NaSnGaF6 (space group No. 143) by r²SCAN+rVV10 => formation enthalpy -2.77 eV atom⁻¹
AlB2-type MgB2 (space group P6/mmm), +4.5% shear strain between [1-100] and [11-20] by r2SCAN meta-GGA => wavenumber of the lowest-lying optical phonon at the Brillouin zone centre (negative if imaginary) 323.5 cm-1
Zr2Pt2AlSb (space group No. 122), at the lattice parameters of Zr2Ni2AlSb by DSH => calculated band gap E_g 1.40 eV
Mg2CdZnTe4 (space group P-4m2) by rSCAN => mean atomic volume 32.8 A^3/atom